Computed values

r2SCAN+SOC gives Zr₂HfAl₄C₆(0001) surface [R3̄m, #166] (16.3-Å-thick slab) (remark: doubtful) a work function of 4.28 eV.
DFT (PBEsol) gives Mn₆Ge₂P(101̄0) surface [P6̄2m, #189] (16.4-Å-thick slab) a work function of 4.63 eV.
HSE06 hybrid DFT predicts that Ru₃Ta₅(110) surface [P4/mmm, #123] (4.5-Å-thick slab) has a work function of 4.36 eV.
DFT (PBEsol) predicts that the (10-10) surface of La3RhIn3Sn2 [P-62m] (6.6 Å film) has a work function of 3.47 eV.
HSE06 hybrid DFT gives a (100) film of IrZn8 (about 8 Å thick ({110} on the underlying cubic axes), with Hg for the outermost Zn) a work function of 4.25 eV.
DFT (PBEsol) predicts that Zn₃Au₄Ni(110) surface [P4/mmm, #123] (4.4-Å-thick slab) has a work function of 4.80 eV.
r2SCAN meta-GGA predicts that a (10-10) film of HfZr2C3 (about 11 Å thick ({211} on the underlying cubic axes), with Si for the outermost C) has a work function of 4.17 eV.
BLYP gives Al₈Mo₂W(100) surface [C2/m, #12] (13.5-Å-thick slab) a work function of 3.44 eV.